First-principles data

| Formula | System | Method | Remark | Result |
|---|---|---|---|---|
| M-phase (P21/c) Hf0.5Zr0.5O2 (110) film with 4 layers of metal ions and vacuum on both sides | plane-by-plane Hf/Zr ordering, uncovered surfaces | HSE06 on r²SCAN+rVV10 geometries | this method missed its lab check; the k-mesh can miss a band edge | E_vac − E_VBM(bulk) averaged over both surfaces 6.87 eV |
| Pca2_1 HfO2 (110) slab in vacuum (4 cation layers) | bulk polarization along c, pristine surfaces | r²SCAN+rVV10 | not checked against measurements; the k-mesh can miss a band edge | ionisation potential averaged over the two faces 6.03 eV; depth of the conduction band minimum below the vacuum level, averaged over both faces 1.73 eV; calculated band gap E_g (counting any surface states) 4.30 eV |
| Pca2_1 ZrO2 (100) slab in vacuum (6 cation layers) | polar axis: c, adsorbate: O as peroxide, atoms added per face per cell: 2, cell area: 26 Å² | r²SCAN+rVV10 | the same calculation in HSE06 missed its lab check; the k-mesh can miss a band edge | E_vac − E_VBM(bulk) averaged over both surfaces 9.00 eV |